Q: What does HSE06 hybrid DFT give for TiPd7 (I4/mmm) (remark: doubtful)?
A: The density of states within about 0.4 eV of the Fermi level is 0.471 states/eV per atom.

Task: estimate the r2SCAN meta-GGA result for substitutional sodium on the aluminum site (11-fold site) in Cu2Al3 (P-3m1) (1 out of 27).
Answer: density of states within about 0.4 eV of the Fermi level 0.233 states/eV per atom

Q: What does r2SCAN meta-GGA give for W2Ru2Cu3Ni (Fmmm)?
A: The elastic Debye temperature is 325.7 K.

Task: estimate the GGA-PBEsol result for Fe5AlSi4 (P4/mmm).
Answer: formation energy -0.62 eV/atom

Task: estimate the PET-OMat-S (machine-learned potential) result for a neutral Fe-on-Ta antisite in TaRuFeAl (F-43m) (32-atom cell, from the pure elements).
Answer: formation energy 1.50 eV

Task: estimate the HSE06 hybrid DFT result for PbHgSeS (Pm).
Answer: density 7.557 g/cm³, mean distance to the nearest neighbour 2.655 Å, mean distance from S to its 3 nearest neighbours 2.660 Å and mean distance from Se to its 3 nearest neighbours 2.757 Å

Task: estimate the PET-MAD-S 1.6 (machine-learned potential) result for Pd6Ag7Hg (C2).
Answer: formation energy -0.06 eV/atom

Q: What does HSE06 hybrid DFT give for Mg6InBi5 (P-1) (remark: doubtful: it includes the strain energy of another functional's geometry)?
A: The formation energy is -0.16 eV/atom.

Task: estimate the HSE06 hybrid DFT result for Sr3RuSb2O6 (P-3m1) (remark: doubtful: it includes the strain energy of another functional's geometry).
Answer: formation energy -1.73 eV/atom

Q: What does GGA-PBEsol give for a (100)-oriented surface of Ti5WGe2Si2 (Cmmm) (slab thickness = 5.3 Å)?
A: The surface energy is 2.01 J/m2.

Task: estimate the PBEsol+DMFT result for CrGaF4 (C2/c).
Answer: largest lasting moment of a d shell in the paramagnet 2.945 μB and largest instantaneous moment of a d shell 3.026 μB

Q: What does HSE06 hybrid DFT give for Au substituting for Ag (site 2 of 3) in Ag2Cu (P-3m1) (1 in 24)?
A: The substitution energy is -0.19 eV.